Simulation summary

At the HSE06 level, CaAsP (space group Pm) (remark: doubtful: it includes the strain energy of another functional's geometry) shows a mixing enthalpy with respect to P21/m CaAs2 and P21/m CaP2 of 25.83 meV per atom.

According to r²SCAN+rVV10, ordered CaAs0.25P1.75 (space group Cm) (remark: doubtful: it includes the strain energy of another functional's geometry) has a mixing enthalpy with respect to P21/m CaAs2 and P21/m CaP2 of 1.328 meV per atom.